DFT results

With r2SCAN+D3(BJ), we obtain for C14N2H6SeS in P1, No. 1 (at 6 GPa) (remark: without LO-TO splitting) a highest zone-center phonon of 3298 cm⁻¹.
Calculations on Mo2V2S3Te5 in P3m1, No. 156 with rVV10 (remark: without LO-TO splitting) yield a highest zone-center phonon of 368 cm⁻¹.